crystal & space group & case & functional & superconducting transition temperature from isotropic Eliashberg theory [K] \\
\hline
rhombohedral Tc$_4$C & R$\bar{3}$m & spin-orbit: if heavy & isotropic Eliashberg theory in r²SCAN & 6.2 \\
tetragonal CuSiP$_2$ & I$\bar{4}$2d & spin-orbit: if heavy & isotropic Eliashberg theory in r²SCAN & 3.5 \\
tetragonal Mo$_4$TcSiB$_2$ & I4/mcm & spin-orbit: if heavy & isotropic Eliashberg theory in r²SCAN & 15.3 \\
hexagonal SrCa$_3$Al$_4$Si$_4$ & P$\bar{6}$m2 & - & isotropic Eliashberg theory in r²SCAN & 6.0 \\